Simulation summary

With r²SCAN+rVV10, we obtain for the Bi(0001) [R-3m]/BaMgF4(010) [Cmc21] interface a minimum interfacial distance of 3.39 angstrom and an interface dipole of 0.0736 eV.
With r²SCAN+rVV10, we obtain for the Ni3S2(21-31) [R32]/Ba4As2O(101) [I4/mmm] interface, fit 2 a minimum interfacial distance of 2.32 angstrom and an interface dipole of 3.17 eV.
With r²SCAN+rVV10, we obtain for Fm-3m BaO(100) on Fd-3m Ge(100) a minimum interfacial distance of 1.98 angstrom and an interface dipole of -3.67 eV.
With r²SCAN+rVV10, we obtain for the Nb(110) [Im-3m]/BaMg2P2(10-11) [P-3m1] interface a minimum interfacial distance of 2.62 angstrom and an interface dipole of 2.31 eV.
With r²SCAN+rVV10, we obtain for the CuNbO3(021) [C2/m]/InSb(111)A [F-43m] interface, fit 3 a minimum interfacial distance of 2.23 angstrom and an interface dipole of 0.707 eV.
With r²SCAN+rVV10, we obtain for Pm-3m VIr3(100) on P4/nmm BiOCl(001) a minimum interfacial distance of 2.39 angstrom and an interface dipole of 0.0941 eV.
With r²SCAN+rVV10, we obtain for the TmAu(110) [Pm-3m]/ScPdSb(110) [F-43m] interface a minimum interfacial distance of 2.79 angstrom and an interface dipole of -0.544 eV.
Calculations on the W(100) [Im-3m]/TaON(11-1) [P21/c] interface with r²SCAN+rVV10 yield a minimum interfacial distance of 2.00 angstrom and an interface dipole of -0.596 eV.
Calculations on the Ba2PbO4(110) [I4/mmm]/SiO2(10-10) [P3221] interface with r²SCAN+rVV10 yield a minimum interfacial distance of 1.62 angstrom.
With r²SCAN+rVV10, we obtain for the LaS(100) [Fm-3m]/InSe(0001) [P-6m2] interface a minimum interfacial distance of 3.01 angstrom and an interface dipole of -2.53 eV.
Calculations on the Pd3Sn(111) [Pm-3m]/BaS3(001) [P-421m] interface with r²SCAN+rVV10 yield a minimum interfacial distance of 2.37 angstrom and an interface dipole of -0.392 eV.
With r²SCAN+rVV10, we obtain for P6/mmm NdGa2(10-12) on Pm-3m RbCaF3(100) a minimum interfacial distance of 2.49 angstrom and an interface dipole of 2.26 eV.